We ran rev-vdW-DF2//r2SCAN+rVV10 on the reaction MoO2Cl2 → MoO2Cl* + Cl* at a full inhibitor layer of butanal (bound by butanal → C4H7O* + ½ H2; 5.6 per nm²) on clean (100)-oriented TiN surface (1.78 nm² surface unit cell) (remark: not checked against measurements; from a constrained structure, not a true saddle; the top may be a constrained point on the way into the layer) and found that its ETS relative to the separated reactants is 0.52 eV and its inhibitor-induced shift in transition-state energy (inhibited minus uninhibited surface, each at its best site) is 3.77 eV.

We ran r2SCAN on an O atom (bonded to 3 Ga at 1.89 to 2.04 Å) in amorphous ternary oxide containing indium and gallium in a mole ratio of 3 to 1 (quenched structure 1, no defects) (remark: such values missed their lab check; a learned potential made the glass) and found that its C_Q(¹⁷O) is 3.25 MHz and its EFG asymmetry parameter η is 0.13.

We ran LC-ωPBE-D3(BJ)/SMD//B3LYP-D4 on the aqueous reaction of water with the SiO2 model cluster Si(OSiH3)F2-OSiH3 that breaks the Si–O bond (microsolvated by 3 additional waters, in pure water, associative channel) (remark: this method missed its lab check) and found that its Gibbs energy of activation at 25 °C taken as the largest increase from the reactants or any preceding minimum is 47.8 kJ mol⁻¹ and its per-bond log10 TST rate (rate in s⁻¹) in water alone at T = 25 °C is 4.4.

When zinc-blende AlN co-doped with 2.08% Zn on the cation sublattice and 2.08% O on the anion sublattice (fully relaxed, single Al47ZnN47O SQS) is calculated with r2SCAN+rVV10 (remark: not checked against measurements), the energy relative to the wurtzite-type (B4) structure is 46.4 meV per formula unit.

We ran RPBE-D3//r2SCAN+rVV10 on GaMe3 adsorbed on amorphous SiO2 with 4.1 F per nm² (undissociated, 0.69 molecules/nm²) (remark: not checked against measurements; one small patch, and a learned potential made the glass; the surface is metastable, as it has a lower form) and found that its adsorption energy E_ads (negative = exothermic) is -0.48 eV.

We ran HSE06-D3(BJ)//r2SCAN+rVV10 on the reaction AsH3 → AsH2* + H* on bare Ge(100) in the p(2×2) buckled-dimer reconstruction (1.28 nm² surface unit cell) (remark: not checked against measurements) and found that its reaction energy to the adsorbed products, relative to the separated reactants is -1.62 eV.

We ran B3LYP-D4/C-PCM on the intermediate in the aqueous oxidation of the Ge-Ge bond of GeHF2-GeH3 (a cluster model of germanium) by H2O2 (3 further explicit waters, etchant at 1 mol/L, multistep oxidation; at this point: adduct) and found that its length of the Ge–Ge bond to the leaving group is 2.434 Å, its germanium–oxygen distance in the new bond is 1.911 Å and its angle between the newly formed bond and the leaving-group bond is 117 deg.

We ran optB88-vdW//rev-vdW-DF2 on an adsorbate layer of CHC on TaSi2(10-12) with Si termination (1.53 nm² surface supercell) (remark: not checked against measurements; the surface itself rearranges) and found that its mean energy of formation per adsorbate from CH4(g) and H2(g) at 6.5 per nm² is 2.79 eV, its mean energy of formation per adsorbate from CH4(g) and H2(g) at 9.2 per nm² is 3.02 eV and its mean energy of formation per adsorbate from CH4(g) and H2(g) at 11.8 per nm² is 3.35 eV.

We ran ωB97M-V/SMD//B3LYP-D4 on the intermediate in the aqueous cleavage of the Si-F bond of SiH(SiH3)2-F (a cluster model of silicon after a halogen's etch) by water (3 further explicit waters, in pure water, associative path; at this point: adduct) and found that its Si(central)–F(leaving) Wiberg index is 0.41, its charge of the central Si in Knizia's intrinsic atomic orbital scheme is 0.77 e, its charge of the departing F atom in the intrinsic atomic orbital basis is -0.69 e and its Si-O Wiberg bond order (new bond) is 0.42.

When the reaction Sn(acac)* + F* + Hacac(g) → Sn(acac)2* + HF(g) at a top Sn atom (originally bonded to 5 O and 1 F) on fluorinated rutile SnO2(110) slab with 9.3 surface F per nm² (surface unit cell of 1.29 nm²) is calculated with HSE06-D3(BJ)//r2SCAN+rVV10 (remark: not checked against measurements; a state may be metastable; sensitive to the slab's thickness), the ligand-uptake reaction energy is 0.99 eV.

When Al(CH3CH(CH2)CH3)Br(ads) on Al3Ti(110) (Al-terminated) is calculated with rev-vdW-DF2, the shortest Al–Ti bond length between adsorbate and surface is 2.68 Å, the shortest bond from adsorbate Al to surface Al is 2.83 Å, the shortest Br–Al bond length between adsorbate and surface is 2.57 Å, the r(Al–Br) within the adsorbate is 2.57 Å, the r(Al–C) within the adsorbate is 1.99 Å and the longest intra-adsorbate C-C bond length is 1.54 Å.

When an Al atom occupying a Ga lattice site in monoclinic Ga2O3 (Ga(tet) site, q = 0, N_def = 1e20 cm⁻³) is calculated with PBEsol (partly with r2SCAN force constants) + T-matrix and Boltzmann transport (remark: the same calculation in r2SCAN missed its lab check), the mean rate of pure mass-difference scattering of phonons by defects at 1.5 THz is 0.16 ns⁻¹, the mean rate of pure mass-difference scattering of phonons by defects at 2 THz is 0.63 ns⁻¹, the mean rate of pure mass-difference scattering of phonons by defects at 3 THz is 3.4 ns⁻¹, the mean rate of pure mass-difference scattering of phonons by defects at 4 THz is 15 ns⁻¹ and the mean rate of pure mass-difference scattering of phonons by defects at 6 THz is 32 ns⁻¹.

We ran r2SCAN on r2SCAN+rVV10 geometries on an N atom (bonded to H and 2 C, and to Mg of the surface) of intact adsorbed HNMe2 on MgO(100) (clean surface) (surface coverage 0.71 nm⁻²) and found that its Q_Bader of N (ground state) is -1.17 e, its final-state partial charge on N from Bader analysis, including the charge of the core hole is -1.19 e and its increase in the adsorbate's Bader electron population with the core hole (an overestimate of the charge transfer) is 0.10.

We ran r2SCAN on a Ga atom (bonded to 5 O at 1.84 to 2.15 Å) in am-InGaZnO4 (quenched structure 7, no defects) (remark: such values missed their lab check; a learned potential made the glass) and found that its gallium-71 quadrupolar coupling C_Q is 13.4 MHz and its EFG asymmetry parameter η is 0.45.

We ran r2SCAN on an O atom (bonded to 1 In and 3 Zn at 1.98 to 2.24 Å) in amorphous ternary oxide containing indium and zinc in a mole ratio of 1 to 2 (quenched structure 2, no defects) (remark: such values missed their lab check; a learned potential made the glass) and found that its C_Q(¹⁷O) is 1.30 MHz and its EFG asymmetry parameter η is 0.57.

We ran rev-vdW-DF2//r2SCAN+rVV10 on the reaction HCl(g) → HCl(surface, split or whole) on Si0.5Ge0.5(100)-(2×1) bearing one H on each dimer atom, following adsorption of 2.4 HCl per square nanometre (surface unit cell of 1.23 nm²) (remark: r2SCAN+rVV10 missed its lab check on metals; a rebuilt layer, which a real surface needn't reach; one random arrangement of the alloy) and found that its mean reaction energy between zero coverage and this coverage is -0.81 eV and its mean reaction energy between 1.6 nm⁻² and this coverage is -0.63 eV.

When interstitial Pd in alpha-Al2O3 (R-3c, rhombohedral) is calculated with r2SCAN with HSE06 band edges (remark: a further charge may be stable; a lower state may be missing), the q_min (lowest stable charge state) is -2 e.

When Mn adatom on freestanding pristine h-BN monolayer, biaxially stretched by 4% (at the energy maximum along the penetration reaction coordinate) is calculated with r2SCAN+rVV10, the deformation energy, E_def, of the 2D sheet is 9.04 eV.

When an O atom (bonded to 3 In; 2.97 Å from the defect) at an O vacancy holding one H (charge +1; as H on metal; the missing O was bonded to 1 In, 2 Ga and 1 Zn; nearest metals Ga at 1.8 Å, Ga at 2.1 Å, In at 2.2 Å, Zn at 2.4 Å and Zn at 3.6 Å) in amorphous In-Ga-Zn oxide (In:Ga:Zn = 1:2:1) is calculated with LAK on r2SCAN geometries (remark: such values missed their lab check; a learned potential made the glass), the C_Q(¹⁷O) is 5.38 MHz.

When the reaction HfBr3* + Cl* + HBr(g) → HfBr4* + HCl(g) at a top Hf atom (originally bonded to 4 O and 3 Cl) on Cl-terminated m-HfO2(-111) (9.2 Cl nm⁻²) (surface unit cell of 1.31 nm²) is calculated with RPBE//r2SCAN+rVV10 (remark: not checked against measurements; includes the strain of a crowded layer; may include a rearrangement of the surface), the ligand-uptake reaction energy is -0.19 eV.

When a Zn atom (bonded to 4 O; 3.79 Å from the defect) at interstitial H (charge -1; as a hydroxyl; nearest metals Zn at 2.2 Å, Zn at 2.3 Å, In at 2.5 Å, In at 2.6 Å and In at 2.6 Å) in amorphous ternary oxide containing indium and zinc in a mole ratio of 1 to 3 is calculated with r2SCAN (remark: such values missed their lab check; a learned potential made the glass; it may ionize in a larger cell; metals trap two of the electrons, and in HSE06 such forms are almost never as stable as charge +1; includes a lasting rearrangement of the glass), the electric quadrupole interaction constant C_Q(⁶⁷Zn) is 22.2 MHz and the EFG asymmetry parameter η is 0.23.

When an O atom (bonded to 1 In, 1 Ga and 2 Zn; 2.77 Å from the defect) at an O vacancy holding one H (charge +1; as H on metal; the missing O was bonded to 1 In and 3 Zn; nearest metals Zn at 2.0 Å, In at 2.1 Å, Zn at 2.4 Å, Zn at 2.5 Å and Zn at 3.4 Å) in amorphous InGaZnO_x (In/Ga/Zn molar ratio 3/1/2) is calculated with r2SCAN (remark: such values missed their lab check; a learned potential made the glass), the C_Q(¹⁷O) is 2.66 MHz and the EFG asymmetry parameter η is 0.32.

We ran scalar-relativistic ωB97M-V on the vanadium–hafnium neutral-atom pair in isolation (lowest state found, referenced to the free atoms) (remark: not checked against measurements; lacks spin-orbit coupling, which matters here) and found that its energy relative to the separated atoms at R = 1.6 Å is 4.050 eV, its energy relative to the separated atoms at R = 1.8 Å is 0.342 eV and its energy relative to the separated atoms at R = 2 Å is -0.584 eV.

When a slab model of the orthorhombic Pca21 ZrO2 (100) surface (free-standing, 6 cation layers) (polar axis c, 1×2 cell, bare, doped with 1 Ti for Zr per 51 Å² cell, dopants in the outermost cation layer) is calculated with r2SCAN+rVV10 (remark: not checked against measurements; the k-mesh can miss a band edge), the ionization energy of the surface near the dopants is 8.36 eV, the ionisation potential of the surface furthest from the dopants is 7.50 eV, the E_vac − E_CBM at the surface near the dopants is 4.42 eV, the electron affinity (EA) at the face farther from the dopants is 3.57 eV and the theoretical Eg (counting any surface states) is 3.93 eV.